Task: estimate the r2SCAN+SOC result for W2Mo2Te7Se in #6 (remark: doubtful: it includes the strain energy of another functional's geometry).
Answer: mixing energy relative to WMoSe4 and WMoTe4 in the P-6m2 structure 13.51 meV atom⁻¹